DFT results

Q: What does PBE give for indium gallium aluminum nitride (InGaAl4N6) in Cm?
A: The energy of mixing from GaAl2N3 and InAl2N3 in the Cm structure is 16.80 meV/atom.